Calculated properties

We ran r2SCAN+rVV10 on one lithium atom on an unsupported 1H-phase WS2 monolayer with one sulfur vacancy on the upper side (where it lands from above) and found that its minimum Li–S separation is 2.69 Å.